Calculated properties

* sublimation Zn2(S2CNEt2)4(s) → Zn2(S2CNEt2)4(g), crystal of discrete molecules packed in P21/c, 2 f.u. in the primitive cell: rev-vdW-DF2 (remark: this method missed its lab check on differences between like compounds) ΔZPE of sublimation -6.7 kJ mol⁻¹
* amorphous InGaZnO4 of low density (5.24 g/cm³), O atom (neighbours Ga at 1.79 Å (which has 4 O), In at 2.10 Å (5 O), In at 2.21 Å (5 O); 2.0 Å from the defect) at an O vacancy holding one H (charge -1; as H on metal; the missing O was bonded to 1 In, 1 Ga and 1 Zn; nearest metals Ga at 1.8 Å, Zn at 2.1 Å, In at 2.3 Å, Zn at 2.9 Å and Zn at 3.2 Å): LAK ΔSCF on r²SCAN geometries (remark: not checked against measurements; a learned potential made the glass; it may ionize in a larger cell; metals trap two of the electrons, and in HSE06 such forms are almost never as stable as charge +1; without the cell's charged background, about 0.2 eV higher per unit of positive charge) O 1s BE shift vs. mean O BE of the defect-free film -0.36 eV
* gaseous Te(NCO)2, name: bis(isocyanato)tellurium: ωB97M-V without VV10//ωB97X-D3(BJ) (remark: not checked against measurements) mean static electronic polarizability ⟨α⟩ 12.0 Å^3
* amorphous In2O3, O atom (neighbours In at 2.12 Å (which has 6 O), In at 2.12 Å (6 O), In at 2.13 Å (6 O)), defect-free, quenched sample 4, 1 eV broadening, energy scale calibrated to ZnO's measured peak: LAK with a full core hole on r²SCAN geometries (remark: not checked against measurements; a learned potential made the glass) absolute height of the 1st of 3 peaks in the oxygen K-edge absorption spectrum 1.08 Mb, maximum cross-section σ_max of O K-edge absorption peak 2 of 3 0.67 Mb, σ_abs at the 3rd of 3 O K-edge peaks 0.65 Mb
* 3-atom Sn nucleus on a Ru(0001) substrate, most favorable adsorption geometry found, cluster unreacted with the surface: RPBE (remark: the same calculation in r2SCAN+rVV10 missed its lab check) cluster binding energy per atom vs. separated adatoms on the surface (positive = bound) 0.12 eV, binding energy of one atom to the rest of the adsorbed cluster, relative to an isolated adatom (positive if bound) 0.22 eV, E_bind per atom, free-atom reference (positive = stable) 3.99 eV
* adsorbed ruthenium cluster of 2 atoms on graphene, most favorable adsorption geometry found, cluster unreacted with the surface: r²SCAN+rVV10 (remark: this method missed its lab check) cluster binding energy per atom vs. separated adatoms on the surface (positive = bound) 0.82 eV, binding energy of one atom to the rest of the adsorbed cluster, relative to an isolated adatom (positive if bound) 1.64 eV, formation energy per atom with respect to bulk metal 4.45 eV, E_bind per atom, free-atom reference (positive = stable) 2.22 eV
* Si substituting for Ti at the asymmetric 82° grain boundary (-1 3 -2)/(-1 0 1) in C54 TiSi2, lowest arrangement found, 2.48 antisite atoms per nm², with a the shortest axis and c the longest: r²SCAN + Landauer transport (remark: this method missed its lab check on pure metals' clean boundaries) RA product 2.23 fΩ m², 1 − T̄ for electrons incident from the (-1 3 -2) grain (T̄ = mean transmission probability) 58.1 %, 1 − T̄ for electrons incident from the (-1 0 1) grain (T̄ = mean transmission probability) 59.2 %, Landauer conductance per unit area 0.2634 ×10¹⁵ S/m²
* atomic O adsorbed on chlorinated monoclinic HfO2(-111), with 2.3 terminal Cl and 6.9 bridging Cl per nm², coverage 0.76 per nm²: r²SCAN+rVV10 (remark: not checked against measurements; a bond of the surface opens) adsorbate binding energy Eb (more negative = stronger binding) -4.39 eV, adsorption energy relative to ½ O2 -1.55 eV
* VH(O)Cl2···BH2Cl product complex formed by gas-phase ligand exchange between VOCl3 and BH3, S = 0: PBE0-D3(BJ)//ωB97X-D3(BJ) (remark: not checked against measurements) 298 K enthalpy referenced to the isolated reactants -74.4 kJ mol⁻¹
* gaseous Si(OMe)2(OEt), name: ethoxodimethoxosilicon: ωB97M-V//ωB97X-D3(BJ) Si 3p character of the excess-electron orbital in the relaxed anion 38 %, Si 3s character of the excess-electron orbital in the relaxed anion 30 %, O 2p character of the excess-electron orbital in the relaxed anion 20 %, C 2p character of the excess-electron orbital in the relaxed anion 4 %, r.m.s. radius of the attached electron's orbital in the geometry-optimised anion 1.8 Å
* thermal ALD of Mo3Si on its own Si-terminated (110) face with Mo(N(CH3)2)4 in the first half-cycle and Si3H8 in the second, doses: 10 Pa for 2 s then 100 Pa for 10 s, with 5 s purges: a mean-field microkinetic model on optB88-vdW//rev-vdW-DF2 (worse than guessing on published processes) (remark: this model missed its lab check; growth from the precursor alone may be false; the model has no sink for the precursor's carbon, so any that stays limits growth; saturation is unsure, as dense layers rebuild the surface; unlimited, CVD-like growth from an endless supply of gas, off the film's composition, with solid C favoured; the precursor alone deposits more if its residues can form a compound) net GPC (Mo, 200 °C) 0.69 atoms/nm², net GPC (Si, 200 °C) 1.4 atoms/nm²
* reaction Rh(N2)(g) + e⁻ → Rh⁻(g) + N2⁺(g) + e⁻: r²SCAN-D4//ωB97X-D3(BJ) (remark: not checked against measurements; an atom's spin-orbit lowering may be too small) thermochemical threshold Eth(0 K) 15.58 eV
* H2O adsorbed on the bare (111) surface of Si in a (2×2) adatom plus rest-atom reconstruction, molecular adsorption, coverage 0.65 nm⁻²: r²SCAN+rVV10 E_def(surface) 0.05 eV, adsorbate deformation energy 0.01 eV, interaction energy of the deformed adsorbate and surface -0.42 eV, adsorption energy contribution from nonlocal vdW correlation -0.08 eV, ZPE change on adsorption 0.07 eV, highest adsorbate harmonic frequency 3797 1/cm
* an isolated pair of neutral S and Ag atoms, lowest electronic state found, relative to the separate atoms: scalar-relativistic ωB97M-V (remark: not checked against measurements) interaction energy at a separation of 0.6 Å 794.1 eV, interaction energy at a separation of 0.7 Å 483.8 eV, interaction energy at a separation of 0.8 Å 290.5 eV, interaction energy at a separation of 0.9 Å 174.0 eV, interaction energy at a separation of 1 Å 106.4 eV, interaction energy at a separation of 1.1 Å 66.59 eV
* shorted MFM stack of RuAl(110)/o-Hf0.5Zr0.5O2(001) (Pca21)/RuAl(110), 6 cation planes thick, ordered alloy, CsCl-type RuAl strained to fit the film, abrupt single-domain model, polarization counted from cubic fluorite, planes counted from the interface that the polarization points away from: r²SCAN+rVV10 (remark: not checked against measurements) polar cation–anion offset (out of plane, cation plane no. 2) 0.28 Å, polar cation–anion offset (out of plane, cation plane no. 3) 0.29 Å, polar cation–anion offset (out of plane, cation plane no. 4) 0.29 Å, polar cation–anion offset (out of plane, cation plane no. 5) 0.30 Å
* bare, unpassivated (110) NiAl, surface Ni atom (bonded to H, 6 Al and 4 Ni, and to Si of the adsorbate; level with the adsorbate-free surface's top heavy atom; one of 2 alike) beside intact adsorbed SiH3(NiPr2), coverage 1.08 × 10¹⁴ cm⁻²: r²SCAN ΔSCF on r²SCAN+rVV10 geometries (remark: its lab check passed, but had no case like this; partly dissociated, with a bond stretched by over 18%) Ni 2p3/2 XPS peak position on a Fermi-referenced binding-energy scale calibrated with one measured line 853.30 eV, Ni 2p3/2 binding energy shift relative to the substrate peak 0.43 eV, Ni 2p3/2 CLS in the initial-state approximation, relative to the substrate peak 0.48 eV, core-hole screening contribution to the Ni 2p3/2 BE shift relative to the substrate signal -0.05 eV
* rhodium silicide Rh2Si in Pnma, #62, (100) surface plane, outer planes as cut: Si/Rh/Rh/Rh at depths of 0.0/0.3/1.1/1.3 Å, axes: 5.5 × 3.9 × 7.4 Å: r²SCAN+rVV10//rev-vdW-DF2 (remark: not checked against measurements) surface energy γ 2.8 J/m²
* aqueous conversion of [Pb(NH3)(OH)(H2O)2]⁺ (distorted seesaw, singlet) to [Pb(NH3)(OH)(H2O)]⁺ (trigonal pyramidal, singlet), reaction balanced with liquid water: LC-ωPBE-D3(BJ)/SMD//B3LYP-D4 with no outer waters (remark: not checked against measurements) standard-state Gibbs free energy change (25 °C) -4.4 kJ mol⁻¹
* bare Cu(111), H2O adsorbed on a full inhibitor layer of methanethiol (bound by MeSH → CH3S* + ½ H2; 6.1 per nm²), 1.48 nm² cell: r²SCAN+rVV10 nearest-neighbour distance from the molecule's H to surface S 2.38 Å, total Bader charge of the adsorbed molecule -0.03 e
* substitutional Zn on Si sites at the (112)[1-10] symmetric tilt grain boundary of C11b-MoSi2, one impurity atom per 0.82 nm²: PBEsol (remark: not checked against measurements) ΔW_sep per solute atom (Rice-Wang), solute at the most stable site of either fracture surface, negative for embrittlement -0.27 eV
* gas-phase dissociation Pd(allyl)H⁻ → Pd(allyl) + H⁻: ωB97M-V//ωB97X-D3(BJ) (remark: not checked against measurements) dissociation energy D_0 2.80 eV
* Langmuir–Hinshelwood step RuCl2(CO)3* + SiCl3* → RuCl(CO)3* + SiCl4* on the mixed Ru–Si termination of RuSi(110) (structure type CsCl): RPBE//rev-vdW-DF2 (remark: only an estimate, as no saddle converged; further bonds break past the saddle) activation barrier with respect to the separately adsorbed reactants 0.62 eV
* body-centered cubic Ta, O_i migration, path: the lowest for long-range travel: RPBE activation barrier for hopping 0.90 eV
* tetragonal PbTiO3, Na_Ti: r²SCAN with HSE06 band edges (remark: a further charge may be stable) highest stable charge state -1 e, lowest stable defect charge state -3 e